First-principles data

compound  symmetry  theory  result  measured
hexagonal Mo$_{2}$TaS$_{6}$  P6$_{3}$/mcm, #193  r²SCAN  crystal density 5.43 g/cm^3; signed distance to the hull of all other phases (positive above) 13 meV/atom; atomisation energy per atom 5.14 eV atom⁻¹; electronic density of states at the Fermi level N(E$_{F}$) 0.37 per eV per atom  -
orthorhombic dititanium trioxide  Fddd, #70  r2SCAN+U  crystal density 4.32 g/cm^3; signed distance to the hull of all other phases (positive above) 82 meV/atom  Ti2O3 (hexagonal, R-3c): density 4.6 g/cm³ (theoretical density)
tetragonal Ni$_{4}$NdCsGe$_{4}$  P4/mmm, #123  r²SCAN  crystal density 6.56 g/cm^3; electronic density of states at the Fermi level N(E$_{F}$) 0.647 per eV per atom  -
Y2Ag7O2Br7Cl2  P4/nmm  r²SCAN  crystal density 5.99 g/cm^3; signed distance to the hull of all other phases (positive above) 22 meV/atom; atomisation energy per atom 3.63 eV atom⁻¹  -
Ba4ScO4  I4/m  GGA-PBEsol  crystal density 5.87 g/cm^3; signed distance to the hull of all other phases (positive above) 190 meV/atom; electronic density of states at the Fermi level N(E$_{F}$) 0.40 per eV per atom  -
orthorhombic Tb$_{2}$BaS$_{4}$  Pnma, #62  r2SCAN+rVV10  crystal density 5.40 g/cm^3; signed distance to the hull of all other phases (positive above) -61 meV/atom  density 5.32 g/cm³ (CaFe2O4 type, X-ray density)
monoclinic ThMgDy$_{3}$S$_{7}$  Cm, #8  GGA-PBEsol  crystal density 6.21 g/cm^3; electronic density of states at the Fermi level N(E$_{F}$) 0.17 per eV per atom  -
orthorhombic BaGeO$_{7}$Te$_{2}$  Ama2, #40  r2SCAN+rVV10  crystal density 6.11 g/cm^3; signed distance to the hull of all other phases (positive above) 60 meV/atom; atomisation energy per atom 4.60 eV atom⁻¹  -
tetragonal Ga$_{16}$Au$_{9}$Cs  P4/mmm, #123  r2SCAN+rVV10  crystal density 9.59 g/cm^3; signed distance to the hull of all other phases (positive above) 31 meV/atom; atomisation energy per atom 3.42 eV atom⁻¹; electronic density of states at the Fermi level N(E$_{F}$) 0.31 per eV per atom  -
Cu3V2O8  P21/c  r2SCAN+U  crystal density 4.68 g/cm^3; signed distance to the hull of all other phases (positive above) -3 meV/atom  Cu3V2O8 (mcbirneyite, P-1): density 4.5 g/cm³ (calculated from X-ray cell)
tetragonal cadmium diphosphide  I4$_{1}$22, #98  r2SCAN+rVV10  crystal density 4.38 g/cm^3; signed distance to the hull of all other phases (positive above) 10 meV/atom; atomisation energy per atom 2.97 eV atom⁻¹  CdP2 (α, Pna21): density 4.18 g/cm³ (single crystal, X-ray)
orthorhombic BaRa  Cmcm, #63  r²SCAN  crystal density 4.29 g/cm^3; atomisation energy per atom 1.70 eV atom⁻¹; electronic density of states at the Fermi level N(E$_{F}$) 1.539 per eV per atom  -
rhombohedral MoCuO$_{2}$  R-3m, #166  r2SCAN+U  crystal density 6.10 g/cm^3; signed distance to the hull of all other phases (positive above) 113 meV/atom  -
trigonal Nb$_{2}$Ti$_{3}$CN$_{4}$  P-3m1, #164  r²SCAN  crystal density 6.57 g/cm^3; signed distance to the hull of all other phases (positive above) 12 meV/atom; atomisation energy per atom 6.92 eV atom⁻¹; electronic density of states at the Fermi level N(E$_{F}$) 0.31 per eV per atom  -
orthorhombic CrNdB$_{4}$  Pbam, #55  r²SCAN  crystal density 6.29 g/cm^3; signed distance to the hull of all other phases (positive above) -27 meV/atom; electronic density of states at the Fermi level N(E$_{F}$) 0.05 per eV per atom  -
orthorhombic IrAlZnO$_{4}$  Imma, #74  r²SCAN  crystal density 7.94 g/cm^3; signed distance to the hull of all other phases (positive above) 105 meV/atom; atomisation energy per atom 5.25 eV atom⁻¹  -
triclinic (PH$_{4}$)Cl·3HF  P1, #1  r2SCAN+rVV10  crystal density 1.70 g/cm^3; signed distance to the hull of all other phases (positive above) 26 meV/atom; atomisation energy per atom 2.96 eV atom⁻¹  -
monoclinic BiZnCu$_{2}$PdNa  Cm, #8  r²SCAN  crystal density 8.83 g/cm^3; signed distance to the hull of all other phases (positive above) 172 meV/atom; atomisation energy per atom 2.94 eV atom⁻¹; electronic density of states at the Fermi level N(E$_{F}$) 0.181 per eV per atom  -
Chevrel-phase Mo$_{3}$S$_{4}$  -  r²SCAN  crystal density 5.11 g/cm^3; signed distance to the hull of all other phases (positive above) 51 meV/atom; atomisation energy per atom 4.89 eV atom⁻¹; electronic density of states at the Fermi level N(E$_{F}$) 0.58 per eV per atom  density 5.2 g/cm³ (X-ray density from lattice parameters)
MgGa2As2S4  R-3m  r2SCAN+rVV10  crystal density 3.74 g/cm^3; signed distance to the hull of all other phases (positive above) 15 meV/atom; atomisation energy per atom 3.76 eV atom⁻¹  -
cubic InCo$_{4}$Sc  F-43m, #216  r²SCAN  crystal density 7.90 g/cm^3; signed distance to the hull of all other phases (positive above) 7 meV/atom; atomisation energy per atom 4.40 eV atom⁻¹; electronic density of states at the Fermi level N(E$_{F}$) 1.07 per eV per atom  -
LuBiCl6  R-3  r2SCAN+rVV10  crystal density 4.57 g/cm^3; signed distance to the hull of all other phases (positive above) 21 meV/atom; atomisation energy per atom 3.75 eV atom⁻¹  -
orthorhombic GaZnIr  Fdd2, #43  r²SCAN  crystal density 13.01 g/cm^3; signed distance to the hull of all other phases (positive above) 23 meV/atom; atomisation energy per atom 4.21 eV atom⁻¹; electronic density of states at the Fermi level N(E$_{F}$) 0.09 per eV per atom  -
trigonal Zn$_{4}$Si  P-3m1, #164  r²SCAN  crystal density 6.60 g/cm^3; signed distance to the hull of all other phases (positive above) 121 meV/atom; atomisation energy per atom 1.98 eV atom⁻¹; electronic density of states at the Fermi level N(E$_{F}$) 0.25 per eV per atom  -